ZrAuZn (P-62m); r2SCAN; permittivity at 633 nm (ε1): 0.79; permittivity at 633 nm (ε2): 29
Ni7B3 (P63mc, No. 186); r2SCAN; permittivity at 633 nm (ε1): -3.8; permittivity at 633 nm (ε2): 18